Task: estimate the PBEsol on HSE06 geometries result for Pb on Ga's site in beta-Ga2O3 (C2/m) (charge 0, spin 1/2, on the Ga site with 6 O at a mean 2.00 Å, about Cs symmetry, nucleus: O with 3 Ga at 1.86 to 2.07 Å and 1 Pb at 2.34 Å, 2.34 Å from the atom with the most spin, mean of 2 alike) (remark: this charge is never the stable one).
Answer: isotropic hyperfine interaction with the oxygen-17 nucleus -46.6 MHz, axial component of the ¹⁷O hyperfine tensor, (A∥ − A_iso)/2 -10.3 MHz, quadrupolar coupling constant χ of oxygen-17 -2.52 MHz and spin density integrated over the atom's Voronoi cell 0.068 electrons

Task: estimate the rev-vdW-DF2//r²SCAN+rVV10 result for the reaction Mg* + 2 F* + 2 Htfac(g) → Mg vacancy + Mg(tfac)2(g) + 2 HF(g) (tfac = trifluoroacetylacetonate) at a top Mg atom (originally bonded to 5 F) on (110)-oriented MgF2 surface (cell area 1.58 nm²) (remark: r2SCAN+rVV10 missed its lab check on which materials etch).
Answer: ΔE_rxn per atom removed (overall reaction) 3.98 eV

Task: estimate the RPBE//r²SCAN+rVV10 result for the reaction Br(g) → Br(surface) on Mo(100) slab, initially bare, with Br surface coverage of 1.3 atoms per square nanometre (cell area 0.79 nm²) (remark: r2SCAN+rVV10 missed its lab check; a rebuilt layer, which a real surface needn't reach; r2SCAN+rVV10's magnetism here may be an artefact).
Answer: average reaction energy from zero to this coverage -3.63 eV

Q: What does RPBE ΔSCF on r²SCAN+rVV10 geometries give for a C atom (in C16H41HfN4, which has no bond to the surface; bonded to 2 H, N and C; C-N 1.46 Å, C-C 1.53 Å; one of 5 alike) of reacted Hf(NEt2)4 (turned into C16H41HfN4 (with H from the slab, with no bond to the surface)) on Ru(0001) slab with H adatoms in threefold fcc sites at full monolayer coverage (coverage 0.63 × 10¹⁴ cm⁻²) (remark: not checked against measurements; other products may be lower; the hole is probably overscreened in this small cell; a charge-transfer final state, so the main line may lie higher)?
A: The core-level C 1s binding-energy shift (relative to C bonded to 2 H, N and C in gaseous Hf(NEt2)4, a mean over 8 such atoms, after adding the adsorbate-free surface's work function) is 0.90 eV.

Task: estimate the B3LYP-D4/C-PCM result for the aqueous cleavage of the Ge-H bond of GeH(SiH3)2-H (a cluster model of SiGe) by HF with H3O⁺ (3 further explicit waters, etchant at 1 mol/L, its parts already together, direct path with no adduct) (remark: this method missed its lab check; ωB97M-V's barriers for Ge and SiGe are far above those from measured etch rates).
Answer: Gibbs free energy at 25 °C of the upper point relative to the lower point (points taken from the ωB97M-V barrier) 134.2 kJ/mol

Task: estimate the LAK on r²SCAN geometries result for a Ga atom (bonded to 5 O; 3.30 Å from the defect) at interstitial H (charge -1; as a hydroxyl; nearest metals Ga at 2.4 Å, In at 2.7 Å, Ga at 3.0 Å, Ga at 3.3 Å and Ga at 3.4 Å) in amorphous phase of In-Ga-Zn-O with 1:4:1 cation stoichiometry (remark: such values missed their lab check; a learned potential made the glass; metals trap two of the electrons, and in HSE06 such forms are almost never as stable as charge +1; includes a lasting rearrangement of the glass).
Answer: NQCC C_Q for Ga-71 -15.0 MHz

Task: estimate the ωB97M-V/SMD//B3LYP-D4 result for the third intermediate along the aqueous HF2⁻ etching pathway of Ta2O5, modeled as Ta-O bond cleavage in the TaO(OH)2-OTaO(OH)2 cluster (4 further explicit waters, etchant at 1 mol/L, a path on which the metal first binds the new group; at this point: with the bond whole and a new group other than water on the metal).
Answer: WBI of the Ta–O bond to the leaving group 0.51, IAO partial charge of the central Ta 2.05 e and IAO partial charge of the leaving oxygen atom -0.83 e

Q: What does RPBE//rev-vdW-DF2 give for the reaction Al(C2H5)* → Al* + C2H5* on Al/Cu-terminated θ-CuAl2(101) (remark: this method puts whole depositions too far uphill)?
A: The ΔrE for separately adsorbed species is 0.21 eV.

Task: estimate the RPBE//r²SCAN+rVV10 result for the removal of one surface atom as GaF3(g) on GaN(0001) with a 3:4 F:top-layer Ga ratio, after substitution of 1.0 N nm⁻² by 3 F apiece (cell area 1.05 nm²) (remark: not checked against measurements; a rebuilt layer, which a real surface needn't reach; an upper bound; the polar slab has an unscreened field).
Answer: energy required for removal at the least strongly held site found, any ligands being taken from the surface 3.01 eV

Task: estimate the harmonic transition-state theory on optB88-vdW//rev-vdW-DF2 result for the reaction Ir(cyclo[CCHCHCHCH])(CO)2* → Ir(CO)2* + cyclo[CCHCHCHCH]* on Si-terminated IrSi(011) (axes b < a < c) (remark: the same calculation in rev-vdW-DF2 missed its lab check on barriers; an adsorbate's ring lies on the surface, and has nearly left its metal).
Answer: log10 of the forward rate coefficient in s⁻¹ at 200 °C 7.0, log10 of the forward rate coefficient in s⁻¹ at 300 °C 8.2 and log10 of the forward rate coefficient in s⁻¹ at 400 °C 9.1

Q: What does r²SCAN+rVV10 give for SiH2Cl2 on an otherwise clean Ag(111) surface (associative (non-dissociative) adsorption at 0.87 nm⁻²) (remark: this method missed its lab check)?
A: The E_ads (negative for stable adsorption) is -0.48 eV.

Q: What does ωB97X-D3(BJ) give for the gas-phase protolysis Co(EtCp)2 + CH3OH → Co(CH3O)(EtCp) + EtCpH (EtCpH: 1-ethylcyclopentadiene)?
A: The Co-O bond length in the first product (bond formed by the reaction) is 1.77 angstrom, the Mayer bond index for the Co-O bond formed in the first product is 0.94, the Co Hirshfeld charge (first product) is 0.36 e, the H-C distance (new bond, second product) is 1.11 angstrom and the Mayer bond order between the newly bonded H and C atoms in the second product is 0.92.